DFT-r2SCAN predicts that the (001) surface of K2Ca2(SO4)3 (P212121) has an E_surf of 0.5 J/m2. DFT-r2SCAN gives the (131) surface of Ag4Cd2Al3 (Amm2) an E_surf of 0.7 J/m2. DFT-r2SCAN predicts that the (10-10) surface of Zr4W3Mo3Si2 (P-6m2) has an E_surf of 2.5 J/m2. DFT-r2SCAN gives the (1-10) Mg11GaSe8S4 surface (P1) an E_surf of 0.5 J/m2. DFT-r2SCAN gives the (0001) Hf9Ta7N24 surface (R-3) an E_surf of 1.3 J/m2. r2SCAN+rVV10 predicts that the (001) surface of CaBiO2Cl (I4mm) (remark: may be polar) has an E_surf of 0.8 J/m2. DFT (LDA) gives the (101) Sc4NbGe3 surface (I4/mcm) an E_surf of 1.7 J/m2. DFT-r2SCAN gives the (111) NiGaGe surface (F-43m) (spin-restricted) an E_surf of 1.1 J/m2. DFT-r2SCAN gives the (110) TiGe23N32 surface (P-43m) (remark: may be polar) an E_surf of 2.4 J/m2. DFT-r2SCAN predicts that the (1-10) Cd15Zn16AlPTe31 surface (P1) has an E_surf of 0.3 J/m2. DFT-r2SCAN gives the (001) TbMoSi surface (Pmmn) an E_surf of 1.0 J/m2. r2SCAN+rVV10 gives the (01-13) AcThO2N surface (P-3m1) an E_surf of 1.1 J/m2. r2SCAN+rVV10 gives the (118) Pd4Au3Bi surface (I4/mmm) an E_surf of 1.3 J/m2. r2SCAN+rVV10 predicts that the (110) surface of Tl2WO4 (C2) has an E_surf of 0.3 J/m2. DFT-r2SCAN predicts that the (100) Cr2WMo2O12 surface (Pbcn) has an E_surf of 0.5 J/m2. DFT-r2SCAN gives the (001) Zr24IrO47 surface (P1) an E_surf of 1.2 J/m2. DFT-r2SCAN predicts that the (10-17) Sc2Hf3B2C4 surface (P63/mmc) has an E_surf of 2.8 J/m2. DFT-r2SCAN gives the (021) surface of W2Mo2C3 (Pmn21) an E_surf of 3.2 J/m2. DFT-r2SCAN gives the (110) K2LiGdH6 surface (Fm-3m) an E_surf of 0.2 J/m2. DFT-r2SCAN predicts that the (001) Sr4Ti4CN7 surface (P-42m) has an E_surf of 0.8 J/m2. DFT-r2SCAN predicts that the (100) CdGa7Al7PbAs16 surface (C2) (remark: may be polar) has an E_surf of 0.7 J/m2. DFT-r2SCAN gives the (100) MoBe12 surface (I4/mmm) an E_surf of 2.5 J/m2. DFT-r2SCAN gives the (10-11) surface of Hf5Sb4 (P63/mcm) an E_surf of 0.9 J/m2. DFT-r2SCAN predicts that the (110) MgZn(CN2)2 surface (I212121) has an E_surf of 0.4 J/m2. DFT-PBEsol predicts that the (10-11) surface of nickeline (NiAs) (P63/mmc) (no spin) has an E_surf of 1.0 J/m2. DFT-r2SCAN predicts that the (10-10) CaO surface (P63/mmc) has an E_surf of 1.1 J/m2. When CaO (Fm-3m) is measured, the mean surface energy is 1.31 J/m² (298 K, surface enthalpy). DFT-r2SCAN gives the (011) Tl3VO4 surface (Imm2) (remark: perhaps lowered by a distortion) an E_surf of 0.3 J/m2. DFT-r2SCAN predicts that the (11-20) surface of CsMo3As3 (P63/m) (remark: perhaps lowered by a distortion) has an E_surf of 0.0 J/m2. DFT-r2SCAN predicts that the (021) Y2ThSiON4 surface (Cmc21) has an E_surf of 1.4 J/m2. DFT-r2SCAN gives the (0001) surface of CsNbTe2 (P63/mmc) (remark: may be polar) an E_surf of 0.8 J/m2. r2SCAN+U+rVV10 predicts that the (001) CuSiO3 surface (Pmma) has an E_surf of 0.2 J/m2. DFT-r2SCAN gives the (10-14) Ra9Pd6O2 surface (R-3) an E_surf of 0.4 J/m2.